DFT results

## hexagonal lanthana (No. 164), (Ge$_{\mathrm{La}}$–v$_{\mathrm{O}}$) defect complex, ground-state structure at each charge state q
r²SCAN results
remark: not checked against measurements
lowest principal value of the elastic dipole (positive if it expands the crystal) (charge -1, Fermi level at the valence band top): 1.9 eV
middle principal value of the elastic dipole (positive if it expands the crystal) (charge -1, Fermi level at the valence band top): 4.8 eV
highest principal value of the elastic dipole (positive if it expands the crystal) (charge -1, Fermi level at the valence band top): 6.5 eV

## SiMe3(OMe) adsorbed on bare W(110), coverage 0.88 per nm², intact
vdW-DF2 results
remark: the same calculation in r2SCAN+rVV10 missed its lab check
adsorption energy (negative if bound): -0.50 eV

## gas-phase dissociation 4-ClC6H4NH2 → C6H5ClN (SMILES [NH]c1ccc(Cl)cc1) + H, parent molecule: 4-chloroaniline
ωB97M-V//ωB97X-D3(BJ) results
remark: not checked against measurements
bond dissociation energy at 0 K: 3.87 eV

## otherwise H-covered Ge(001)-2×1, reaction GeH3* + H* → GeH2* + H2(g) (elimination from an adsorbed fragment; the group's H leaves with the other site's H) at neighbouring atoms of two dimers in one row (Ge-GeH3 and Ge-H), 2.56 nm² cell
r2SCAN+rVV10 results
remark: not checked against measurements; includes a rearrangement after desorption
desorption energy of the gaseous product: -1.31 eV